Formula & Space group & System & Theory & Result \\
\hline
YNi$_{2}$Si$_{2}$ (yttrium nickel silicide) & I4/mmm, no. 139 & +1% biaxial strain in the (110) plane & HSE06 hybrid DFT & lowest Γ-point phonon frequency excluding acoustic modes (imaginary reported as negative) 128.0 cm⁻¹ \\
B$_{5}$N$_{3}$Sb$_{2}$ & Imm2, no. 44 & - & DFT (PBEsol) & lowest Γ-point phonon frequency excluding acoustic modes (imaginary reported as negative) 49.38 cm⁻¹ \\
cubic spinel CdIn$_{2}$O$_{4}$ & - & -2.4% biaxial strain in the (111) plane & HSE06 hybrid DFT & lowest Γ-point phonon frequency excluding acoustic modes (imaginary reported as negative) 78.32 cm⁻¹ \\
ordered Rb$_{0.5}$K$_{0.5}$CaP & P4mm, no. 99 & on the lattice of RbKCa2As2 & r2SCAN meta-GGA & lowest Γ-point phonon frequency excluding acoustic modes (imaginary reported as negative) 43.30 cm⁻¹ \\
Ag$_{2}$HfSe$_{3}$ (silver hafnium selenide) & Imm2, no. 44 & - & r2SCAN meta-GGA & lowest Γ-point phonon frequency excluding acoustic modes (imaginary reported as negative) 27.79 cm⁻¹ \\
Be$_{2}$Mg$_{2}$OTe$_{3}$ & P$\bar{4}$m2, no. 115 & - & MACE-MPA-0+D3(BJ) (machine-learned potential) & lowest Γ-point phonon frequency excluding acoustic modes (imaginary reported as negative) -328.9 cm⁻¹ \\
Zr3MoRh2 & P4/mmm & - & DFT (PBEsol) & lowest Γ-point phonon frequency excluding acoustic modes (imaginary reported as negative) 72.46 cm⁻¹; basal-plane resistivity due to electron-phonon scattering at 300 K 23.11 micro-ohm cm; phonon-induced electrical resistivity in the c direction at 300 K 29.06 micro-ohm cm; total EPC strength λ 0.469; 300 K electron mean free path 6.215 nm \\
Ca$_{3}$BeN$_{2}$O & P4/mmm, no. 123 & - & HSE06 hybrid DFT & lowest Γ-point phonon frequency excluding acoustic modes (imaginary reported as negative) 127.9 cm⁻¹ \\
PtNi intermetallic & R$\bar{3}$m, no. 166 & - & r2SCAN meta-GGA & lowest Γ-point phonon frequency excluding acoustic modes (imaginary reported as negative) 130.2 cm⁻¹ \\
Ba$_{2}$ZnIn intermetallic & Fm$\bar{3}$m, no. 225 & - & HSE06 hybrid DFT & lowest Γ-point phonon frequency excluding acoustic modes (imaginary reported as negative) 53.38 cm⁻¹ \\
Ni$_{2}$GeO$_{4}$ & Fd$\bar{3}$m, no. 227 & -1% biaxial strain in the (001) plane & r2SCAN meta-GGA & lowest Γ-point phonon frequency excluding acoustic modes (imaginary reported as negative) 166.4 cm⁻¹ \\
WTiSiC$_{3}$ & P3m1, no. 156 & - & MACE-MPA-0 (machine-learned potential) & lowest Γ-point phonon frequency excluding acoustic modes (imaginary reported as negative) 82.49 cm⁻¹ \\
TiZrTaSe6 & P3m1 & - & rVV10 & lowest Γ-point phonon frequency excluding acoustic modes (imaginary reported as negative) 21.35 cm⁻¹ \\
CrIr$_{5}$ intermetallic & P$\bar{6}$2m, no. 189 & - & r2SCAN meta-GGA & lowest Γ-point phonon frequency excluding acoustic modes (imaginary reported as negative) 125.5 cm⁻¹ \\
ZnAl$_{2}$SiP$_{4}$ & I$\bar{4}$2m, no. 121 & - & r2SCAN meta-GGA & lowest Γ-point phonon frequency excluding acoustic modes (imaginary reported as negative) 124.8 cm⁻¹ \\
ZrNiCu intermetallic & I4mm, no. 107 & - & MACE-MPA-0 (machine-learned potential) & lowest Γ-point phonon frequency excluding acoustic modes (imaginary reported as negative) 137.9 cm⁻¹ \\